Task: estimate the r2SCAN+rVV10 result for V2Te3 [C2/m].
Answer: stiffness matrix element C11 33.0 GPa, stiffness matrix element C12 11.0 GPa, stiffness matrix element C13 9.0 GPa, stiffness matrix element C22 88.9 GPa, stiffness matrix element C23 25.6 GPa and stiffness matrix element C33 94.6 GPa

Q: What does r2SCAN+U give for RbCe(SO4)2·H2O [P2_1/c]?
A: The stiffness matrix element C11 is 79.0 GPa, the stiffness matrix element C12 is 26.6 GPa, the stiffness matrix element C13 is 31.8 GPa, the stiffness matrix element C22 is 35.9 GPa, the stiffness matrix element C23 is 18.0 GPa and the stiffness matrix element C33 is 76.1 GPa.

Task: estimate the r²SCAN result for Mg8RhZn2 [C2/m].
Answer: stiffness matrix element C44 39.8 GPa, stiffness matrix element C55 18.6 GPa, stiffness matrix element C66 24.3 GPa, stiffness matrix element C15 -7.2 GPa, stiffness matrix element C25 0.0 GPa and stiffness matrix element C35 8.8 GPa

Task: estimate the r²SCAN result for Y3Mg2RhIr2Sn [Amm2].
Answer: stiffness matrix element C44 36.4 GPa, stiffness matrix element C55 45.7 GPa and stiffness matrix element C66 49.6 GPa